Calculated properties

formula  space group  system  functional  remark  result
europium oxybromide  No. 129  (100)-oriented surface, 9.9 Å thick film  GGA-PBEsol  -  average nearest-neighbor distance ⟨dNN⟩ 2.491 Å; film thickness measured between the outermost atomic centers 7.863 Å; minimum distance between any two atoms 2.140 Å
Ta8Au  I4/mmm  (001) surface, 5.1 Å film  r²SCAN  -  average nearest-neighbor distance ⟨dNN⟩ 2.715 Å; film thickness measured between the outermost atomic centers 3.638 Å; minimum distance between any two atoms 2.675 Å
Cl2O4Sr  No. 68  nanosheet, 2L  HSE06+D3  -  average nearest-neighbor distance ⟨dNN⟩ 1.702 Å; out-of-plane distance between the outermost atoms 11.07 Å; average layer-to-layer distance 6.646 Å
FeGa2Al6  P-62m  (10-10) surface, 6.1 Å film  r²SCAN  -  average nearest-neighbor distance ⟨dNN⟩ 2.533 Å; film thickness measured between the outermost atomic centers 4.414 Å; minimum distance between any two atoms 2.449 Å
AlIrMgRh  No. 216  (110)-oriented surface, 4.3 Å thick film  r²SCAN  -  average nearest-neighbor distance ⟨dNN⟩ 2.563 Å; film thickness measured between the outermost atomic centers 2.907 Å; minimum distance between any two atoms 2.498 Å
Tl3SeF  P21/m  (100) surface, 15.2 Å film  r²SCAN  -  average nearest-neighbor distance ⟨dNN⟩ 2.680 Å; film thickness measured between the outermost atomic centers 14.15 Å; minimum distance between any two atoms 2.424 Å
Ga2PdSc3  No. 123  (101)-oriented surface, 6.3 Å thick film  r²SCAN  -  average nearest-neighbor distance ⟨dNN⟩ 2.674 Å; film thickness measured between the outermost atomic centers 5.397 Å; minimum distance between any two atoms 2.545 Å
Mo5Ta3  No. 139  (100)-oriented surface, 11.2 Å thick film  r²SCAN  -  average nearest-neighbor distance ⟨dNN⟩ 2.716 Å; film thickness measured between the outermost atomic centers 8.974 Å; minimum distance between any two atoms 2.630 Å
Fe2Pt  No. 141  (001)-oriented surface, 5.6 Å thick film  GGA-PBEsol  -  average nearest-neighbor distance ⟨dNN⟩ 2.536 Å; film thickness measured between the outermost atomic centers 3.636 Å; minimum distance between any two atoms 2.510 Å
RuZn2Zr3  No. 164  (10-10)-oriented surface, 4.0 Å thick film  r²SCAN  -  average nearest-neighbor distance ⟨dNN⟩ 2.769 Å; film thickness measured between the outermost atomic centers 2.576 Å; minimum distance between any two atoms 2.754 Å
AuCuHfZn  No. 216  (110)-oriented surface, 8.9 Å thick film  r²SCAN  -  average nearest-neighbor distance ⟨dNN⟩ 2.626 Å; film thickness measured between the outermost atomic centers 7.663 Å; minimum distance between any two atoms 2.554 Å
CoRh  No. 141  (110)-oriented surface, 6.4 Å thick film  r²SCAN  -  average nearest-neighbor distance ⟨dNN⟩ 2.487 Å; film thickness measured between the outermost atomic centers 4.923 Å; minimum distance between any two atoms 2.426 Å
BaC2  C2/c  (010) surface, 7.1 Å film  HSE  -  average nearest-neighbor distance ⟨dNN⟩ 1.768 Å; film thickness measured between the outermost atomic centers 5.038 Å; minimum distance between any two atoms 1.250 Å
MgCu2SiSe4  I-42m  (100) surface, 11.3 Å film  r²SCAN  -  average nearest-neighbor distance ⟨dNN⟩ 2.316 Å; film thickness measured between the outermost atomic centers 11.55 Å; minimum distance between any two atoms 2.205 Å
SrRuGe3  I4mm  (100) surface, 11.1 Å film  r²SCAN  -  average nearest-neighbor distance ⟨dNN⟩ 2.586 Å; film thickness measured between the outermost atomic centers 9.081 Å; minimum distance between any two atoms 2.380 Å
CaNi2SiAs  I4mm  (100) surface, 6.0 Å film  r²SCAN  -  average nearest-neighbor distance ⟨dNN⟩ 2.392 Å; film thickness measured between the outermost atomic centers 4.449 Å; minimum distance between any two atoms 2.156 Å
Ag2Cu7  No. 162  (11-20)-oriented surface, 6.8 Å thick film  r²SCAN  -  average nearest-neighbor distance ⟨dNN⟩ 2.476 Å; film thickness measured between the outermost atomic centers 5.538 Å; minimum distance between any two atoms 2.414 Å
SiGeO4  Cmmm  (010) surface, 6.1 Å film  GGA-PBEsol  -  average nearest-neighbor distance ⟨dNN⟩ 1.778 Å; film thickness measured between the outermost atomic centers 5.599 Å; minimum distance between any two atoms 1.689 Å
Ba4P2O  Cmce  (110) surface, 13.0 Å film  HSE  -  average nearest-neighbor distance ⟨dNN⟩ 2.810 Å; film thickness measured between the outermost atomic centers 12.42 Å; minimum distance between any two atoms 2.513 Å
CoCuTi2  No. 99  (110)-oriented surface, 8.6 Å thick film  r²SCAN  doubtful  average nearest-neighbor distance ⟨dNN⟩ 2.442 Å; film thickness measured between the outermost atomic centers 6.535 Å; minimum distance between any two atoms 2.351 Å
Br3CsPd  No. 12  (010)-oriented surface, 10.7 Å thick film  HSE  -  average nearest-neighbor distance ⟨dNN⟩ 2.682 Å; film thickness measured between the outermost atomic centers 8.935 Å; minimum distance between any two atoms 2.417 Å
BaCaF2  No. 166  (10-10)-oriented surface, 11.3 Å thick film  r²SCAN  -  average nearest-neighbor distance ⟨dNN⟩ 2.305 Å; film thickness measured between the outermost atomic centers 10.09 Å; minimum distance between any two atoms 2.102 Å
Al6Sc2Zr  No. 191  (10-10)-oriented surface, 6.6 Å thick film  r²SCAN  -  average nearest-neighbor distance ⟨dNN⟩ 2.728 Å; film thickness measured between the outermost atomic centers 4.625 Å; minimum distance between any two atoms 2.597 Å
IrPSb  No. 14  (010)-oriented surface, 9.3 Å thick film  r²SCAN  -  average nearest-neighbor distance ⟨dNN⟩ 2.381 Å; film thickness measured between the outermost atomic centers 7.945 Å; minimum distance between any two atoms 2.221 Å